Crystal & Space group & System & Method & γ$_{surf}$ [J/m^2] \\
\hline
WPb$_2$ & #180 & (0001) surface, t$_{film}$ = 7.6 Å & GGA-PBE & 0.59 \\